Simulation summary

## monoclinic YInSc5N7 (Cm, No. 8)
BLYP results
remark: doubtful: it includes the strain energy of another functional's geometry
energy of mixing from Y2Sc5N7 and In2Sc5N7 in the C2/m structure: 1.060 meV/atom